Simulation summary

1. 4H-SiC, gallium on the silicon site neighboring beryllium on the silicon site, 4H polytype, charge 0, spin 1/2, on the hexagonal site of Si and the hexagonal site of Si, about C1 symmetry, nucleus: Si with 4 C at 1.85 to 1.91 Å, 1.87 Å from the atom with the most spin: HSE06 (remark: not fully relaxed; probably depends on the cell's size; the isotropic part lacks core polarization) principal ²⁹Si hyperfine value (smallest in size) 17.6 MHz, principal ²⁹Si hyperfine value (middle in size) 20.4 MHz, principal ²⁹Si hyperfine value (largest in size) 21.4 MHz
2. Si, substitutional platinum impurity neighboring a substitutional indium impurity, charge 0, spin 1/2, about Cs symmetry, nucleus: Si with 1 Pt at 2.32 Å and 3 Si at 2.34 to 2.39 Å, 4.02 Å from the atom with the most spin, mean of 2 alike: HSE06 (remark: the isotropic part lacks core polarization) principal ²⁹Si hyperfine value (smallest in size) -10.1 MHz, principal ²⁹Si hyperfine value (middle in size) -11.9 MHz, principal ²⁹Si hyperfine value (largest in size) -31.2 MHz
3. zinc-blende SiGe, manganese interstitial defect, an ordered alloy, charge 0, spin 3/2, about C3v symmetry, nucleus: Si with 4 Ge at 2.40 Å, 4.59 Å from the atom with the most spin, mean of 6 alike: HSE06 (remark: the ground state is unsure; the isotropic part lacks core polarization) principal ²⁹Si hyperfine value (smallest in size) 3.06 MHz, principal ²⁹Si hyperfine value (middle in size) 3.83 MHz, principal ²⁹Si hyperfine value (largest in size) 3.96 MHz